{"compound": "Mg2S5Se2Sn5", "space_group": "R3m", "method": "OFR2", "density of states within about 0.4 eV of the Fermi level [states/eV per atom]": 0.062}
{"compound": "Ru8Si", "space_group": "I4/mmm", "method": "HSE06", "volume [Å³/atom]": 13.2}
{"compound": "ordered Ga0.25Al0.75As", "space_group": "R3m", "system": "biaxially strained by -2% in the (0001) plane", "method": "WC", "volume [Å³/atom]": 22.6}
{"compound": "CoGe2", "space_group": "P42/mnm", "method": "HSE06", "formation energy [eV/atom]": 0.11}